First-principles data

r2SCAN0 gives a two-dimensional (2D) nanosheet of Sb2Se3 (Pnma) (2 layers) an electron affinity of 3.79 eV. Experimentally, Sb2Se3 (Pnma) has an electron affinity of 4.15 eV.

DFT (LDA) gives the (110) zinc-blende HgSe surface (13.0 Å film) an ionization potential of 5.50 eV. As measured, HgSe (F-43m) has an ionisation energy of 5.8 eV (photoelectric threshold).